{"compound": "Cs2Na2ZrS3Se", "space_group": "P1", "method": "r²SCAN", "remark": "without LO-TO splitting", "ω_max(Γ) [cm-1]": 383}
{"compound": "orthorhombic calcium platinum germanide (CaPtGe)", "space_group": "Imm2", "method": "r²SCAN", "maximum first-shell bond length around platinum [Å]": 2.563}
{"compound": "trigonal magnesium zinc oxide (MgZn₅O₆)", "space_group": "P3̄m1", "system": "[0001] axis strained uniaxially by -0.5%", "method": "HSE", "calculated smallest valence-to-conduction band gap at the same k-point [eV]": 3.166}
{"compound": "tetragonal scandium zirconium nitride (ScZrN₂)", "space_group": "P4/mmm", "method": "optPBE-vdW", "remark": "without LO-TO splitting", "ω_max(Γ) [cm-1]": 486}
{"compound": "tetragonal V₅Al intermetallic", "space_group": "P4/mmm", "method": "PET-OMat-S (machine-learned potential)", "heat of formation [eV per atom]": -0.09}
{"compound": "AuFe2Zn", "space_group": "P4/mmm", "method": "PET-OMat-S (machine-learned potential)", "Voigt–Reuss–Hill shear modulus [GPa]": 49.73, "VRH Young's modulus [GPa]": 132.6, "elastic constant C11 [GPa]": 167.1, "elastic constant C12 [GPa]": 119.1, "elastic constant C13 [GPa]": 115.6, "elastic constant C33 [GPa]": 160.8}
{"compound": "monoclinic arsenious sulfide", "space_group": "C2/m", "method": "GLLB-SC", "calculated electronic band gap [eV]": 1.51, "expt.": "As2S3 (amorphous): optical gap = 2.39 eV (298 K, approximate)"}
{"compound": "orthorhombic tricarbon disulfide", "space_group": "Cmce", "system": "at a pressure of 1 GPa", "method": "HSE06+D3", "lattice parameter a [Å]": 6.171, "b [Å]": 5.132, "lattice constant c [Å]": 12.88, "volumetric mass density [g/cc]": 1.631, "mean nearest-neighbour (NN) spacing [Å]": 1.379, "minimum distance from S to its nearest neighbors [Å]": 1.541}
{"compound": "tetragonal calcium tungsten selenide (CaWSe₄)", "space_group": "I4₁/a", "method": "optB88-vdW", "volume [A^3/atom]": 28.1}
{"compound": "half-Heusler IrTiSb", "space_group": "F4̄3m", "system": "[110] axis strained uniaxially by -1.2%", "method": "r²SCAN", "energy relative to the unstrained structure [meV per atom]": 1.729, "uniaxial normal stress (compression negative) [GPa]": -2.297}
{"compound": "tetragonal magnesium zinc oxide (MgZn₄O₅)", "space_group": "I4̄", "method": "r²SCAN", "low-frequency dielectric constant": 8.2}
{"compound": "tetragonal ZrAuAl₅ intermetallic", "space_group": "P4/mmm", "method": "r²SCAN", "DOS within ~0.2 eV of E_F [states/eV per atom]": 0.422}
{"compound": "monoclinic potassium thorium tin sulfide (K₂ThSnS₄)", "space_group": "P2/m", "method": "GGA-PBEsol", "average ε_∞": 6.090, "long-wavelength index of refraction (isotropic average)": 2.468}
{"compound": "SrTiPd2Al", "space_group": "I-4m2", "method": "GGA-PBEsol", "softest optical mode frequency at q = 0 (negative if unstable) [cm-1]": 113.9, "phonon-limited in-plane resistivity ρ_ab at 300 K [μΩ cm]": 89.09, "phonon contribution to the c-axis resistivity at 300 K [μΩ cm]": 186.6, "e-ph coupling constant": 0.764, "electron mean free path λ (300 K) [nm]": 1.611}
{"compound": "orthorhombic indium gallium sulfide (InGaS₃)", "space_group": "Cmc2₁", "method": "HSE06+D3", "volume [A^3/atom]": 22.5}
{"compound": "orthorhombic Sr₅Se₄Te", "space_group": "Immm", "system": "[001] axis strained uniaxially by +3.6%", "method": "BEEF-vdW", "energy relative to the unstrained structure [meV per atom]": 7.138, "uniaxial normal stress (compression negative) [GPa]": 1.931}
{"compound": "trigonal Ga₇InSe₆S₂", "space_group": "P3m1", "system": "[112̄0] axis strained uniaxially by -1%", "method": "r²SCAN+D3(BJ)", "energy relative to the unstrained structure [meV per atom]": 0.724, "uniaxial normal stress (compression negative) [GPa]": -0.963}
{"compound": "trigonal Pd₂AuIn₃ intermetallic", "space_group": "P3̄m1", "method": "rev-vdW-DF2", "heat of formation [eV per atom]": -0.32}
{"compound": "monoclinic NaC₂S₂", "space_group": "C2/m", "method": "evGW0@r²SCAN", "calculated electronic band gap [eV]": 2.75}
{"compound": "Mg2Zn2S3Te", "space_group": "Amm2", "system": "at 2 GPa", "method": "GGA-PBEsol", "softest optical mode frequency at q = 0 (negative if unstable) [cm-1]": 41.02}
{"compound": "WPt3", "space_group": "P4/mmm", "method": "PET-OMAD-S (machine-learned potential)", "heat of formation [eV per atom]": -0.24}
{"compound": "NbTiMoS6", "space_group": "P3m1", "method": "r²SCAN+D3(BJ)", "DOS within ~0.2 eV of E_F [states/eV per atom]": 0.436}
{"compound": "YCo2B2", "space_group": "Fddd", "method": "SevenNet-l3i5 (machine-learned potential)", "bulk modulus B_0 [GPa]": 164}
{"compound": "tetragonal LaCdZnAl₂ intermetallic", "space_group": "I4̄m2", "method": "r²SCAN", "phonon-limited in-plane resistivity ρ_ab at 300 K [μΩ cm]": 13.37, "phonon contribution to the c-axis resistivity at 300 K [μΩ cm]": 16.88, "e-ph coupling constant": 0.256, "electron mean free path λ (300 K) [nm]": 14.53}
{"compound": "monoclinic Al₃InSb₂As₂", "space_group": "Cm", "system": "ε_biax = +1.6% in the (010) plane, all other strains zero", "method": "r²SCANh", "calculated electronic band gap [eV]": 0.61}
{"compound": "rhombohedral rubidium potassium lanthanum iodide (RbK₂LaI₆)", "space_group": "R3", "method": "GGA-PBEsol", "calculated smallest valence-to-conduction band gap at the same k-point [eV]": 3.372}
{"compound": "orthorhombic TiRhPt intermetallic", "space_group": "Imm2", "method": "AM05", "DOS within ~0.2 eV of E_F [states/eV per atom]": 1.095, "mean Fermi speed [10⁵ m/s]": 2.614}
{"compound": "rhombohedral RbClF₆", "space_group": "R3̄m", "method": "optB88-vdW", "softest optical mode frequency at q = 0 (negative if unstable) [cm-1]": 32.17}
{"compound": "hexagonal lithium barium silver arsenide (LiBa₂AgAs₂)", "space_group": "P6̄m2", "system": "cell parameters taken from LiBa₂AgP₂", "method": "HSE", "calculated smallest valence-to-conduction band gap at the same k-point [eV]": 1.168}
{"compound": "orthorhombic ScAlRh₂ intermetallic", "space_group": "Immm", "method": "BLYP", "DOS within ~0.4 eV of E_F [states/eV per atom]": 0.251}
{"compound": "cubic CaYCuAl intermetallic", "space_group": "F4̄3m", "method": "GGA-PBEsol", "softest optical mode frequency at q = 0 (negative if unstable) [cm-1]": 74.08}
{"compound": "A15 AuTa₃", "space_group": "Pm3̄n", "system": "+1% [001] uniaxial strain, lateral dimensions fixed", "method": "SCAN+rVV10", "calculated electronic band gap [eV]": 0.00, "expt.": "unstrained AuTa3 (A15, Pm-3n): band gap = 0 eV (a metal, no gap)"}